Computed values

Hf2RuN3 in I4/mmm by PET-OMat-S (machine-learned potential) -> mean atomic volume 11.2 Å³/atom
V2TaMoO8 in Cmmm, -0.75% uniaxial strain along [100] by DFT (PBE) -> net spin moment 0.40 μB/atom
Ti4C3N in Pm-3m by DFT (PBEsol) -> formation energy from the elements -1.21 eV per atom
TiPtS2Se2 in P2/m by DFT-LDA -> formation energy from the elements -0.84 eV per atom